1. clean rutile TiO2 (110) surface, ordered monolayer of the carboxylic acid C5H10O2 (R-COOH → RCOO* + H*, R = butyl, H* on a surface anion): BEEF-vdW on rev-vdW-DF2 geometries (remark: this kind of calculation missed its lab check; sensitive to the slab's thickness; at one density or more, not every molecule is bonded to the surface; at one density or more, protons moved, so the layer isn't quite the equation's product) packing density with the lowest energy per molecule (out of 2.61, 3.49 and 5.23) 2.61 molecules/nm²
2. bare (1-102)-oriented α-Al2O3 substrate, ordered monolayer of the carboxylic acid C7H6O2 (R-COOH → RCOO* + H*, R = phenyl, H* on a surface anion): BEEF-vdW on rev-vdW-DF2 geometries (remark: this kind of calculation missed its lab check) packing density with the lowest energy per molecule (out of 2.74 and 4.11) 4.11 molecules/nm²